Simulation summary

formula, system, functional, remark, net Bader charge of the ruthenium atom in the ground state [e], Bader charge of Ru with the core hole (hole charge included) [e]
bare Ru(0001), "surface Ru atom (bonded to H and 9 Ru; level with the adsorbate-free surface's top heavy atom; one of 2 alike) beside reacted MeSH (split into CH3S (on Ru) and H (on Ru)), coverage 0.99 per nm²", r²SCAN on r²SCAN+rVV10 geometries, other products may be lower, 0.01, -0.27
bare RuAl(110) surface, "surface Ru atom (bonded to 6 Al and 4 Ru, and to Br of the adsorbate; 0.1 Å above the adsorbate-free surface's top heavy atom) beside intact adsorbed HBr, at a coverage of 1.00/nm²", r²SCAN on r²SCAN+rVV10 geometries, "at best metastable, as a reacted form is lower", -1.64, -1.48